First-principles data

Langmuir–Hinshelwood step Al(CH3)3F* + RuF4* → Al(CH3)2F* + Ru(CH3)F4* on Ru(0001) by rev-vdW-DF2 (remark: this method missed its lab check; a bond is so stretched that an adsorbate may be little more than its pieces; a pose with a barely broken bond is lower; the path may not begin at the reactant's pose; only an estimate, as no saddle converged; a reactant or product has no intact minimum; further bonds break past the saddle) → ΔE‡ from the separately adsorbed reactants 1.42 eV
MoO2I2* + Zn* -> MoO2I* + ZnI* on Mo (110) by RPBE//rev-vdW-DF2 (remark: the barrier may be too low, as DFT didn't follow the whole path) → ΔE‡ from the separately adsorbed reactants 0.78 eV